Simulation summary

Task: estimate the r²SCAN result for an In atom (bonded to 5 O; 2.47 Å from the defect) at an O vacancy holding one H (charge -1; as H on metal; the missing O was bonded to 3 In and 1 Zn; nearest metals In at 1.7 Å, Zn at 2.1 Å, In at 2.5 Å, In at 2.6 Å and In at 3.4 Å) in In-Ga-Zn oxide (amorphous, 5:1:3 metal atomic ratio) (remark: such values missed their lab check, which had only other elements; a learned potential made the glass; it may ionize in a larger cell; metals trap two of the electrons, and in HSE06 such forms are almost never as stable as charge +1).
Answer: quadrupole coupling constant C_Q of ¹¹⁵In 190 MHz and asymmetry parameter η of the electric field gradient tensor 0.86

Task: estimate the r2SCAN+rVV10 result for O-deficient, Ca-doped monoclinic ZrO2 (P21/c), 3.12% of cation sites holding Ca and 1.56% of O sites empty for charge neutrality (clamped to the polar phase's (001) plane at 0% biaxial strain, in its own lowest orientation, one quasi-random Zr31CaO63 cell).
Answer: effective coordination number of calcium 5.9, mean bond distance of Ca to its bonded neighbours 2.274 angstrom, effective coordination number of zirconium 6.6, mean bond distance of Zr to its bonded neighbours 2.138 angstrom, effective coordination number of oxygen 3.4 and mean bond distance of O to its bonded neighbours 2.140 angstrom

Task: estimate the r2SCAN+rVV10 result for beryllium- and hafnium-codoped wurtzite AlN, with 16.7% and 16.7% of cation sites occupied, respectively (stress-free, one quasi-random Al32Be8Hf8N48 cell).
Answer: density 4.941 g/cc, effective polar phonon frequency (⊥ c) 573 cm-1 and effective polar phonon frequency along the c axis 454 cm-1

Q: What does r2SCAN+rVV10//rev-vdW-DF2 give for cyclo-CH2CH2CHCHCH adsorbed on Mo(110) (remark: the same calculation in rev-vdW-DF2 missed its lab check)?
A: The formation energy ΔE_f with respect to gaseous CH4 and H2 is 3.83 eV.